At the DFT-LDA level, RbLiZnSe2 (space group I-4m2) shows a computed energy band gap of 1.6 eV.
At the hybrid DFT (HSE06) level, LaLuInF7 (space group #38) shows a computed energy band gap of 5.1 eV.
According to hybrid DFT (HSE06), Ta3TiW2C3 (space group #156) has a computed energy band gap of 0.0 eV.
According to hybrid DFT (HSE06), CdZn3Se2Te2 (space group #160) (+1.5% axial strain in the [11-20] direction) has a computed energy band gap of 0.9 eV.
At the PBEsol+SOC level, Zr2CrFe3 (space group #166) (remark: not the ground state) shows a computed energy band gap of 0.0 eV.
At the hybrid DFT (HSE06) level, ZrV2C (space group #63) (keeping the NbV2C lattice) shows a computed energy band gap of 0.0 eV.
At the DFT (r2SCAN) level, Ca2CuO2Br (space group #166) shows a computed energy band gap of 3.1 eV.
At the hybrid DFT (HSE06) level, Cs2VI3F (space group #71) (+3% axial strain in the [010] direction) shows a computed energy band gap of 2.8 eV.